First-principles data

When wurtzite InSb (+2.4% uniaxial strain along [1-100]) is calculated with PET-OMat-S (machine-learned potential), the lowest optical phonon at the zone centre (negative if imaginary) is 31.85 cm⁻¹.
We ran HSE06@PBE on a 2D form of GaS (on the lattice of GaSe) and found that its ionization potential is 6.5 eV.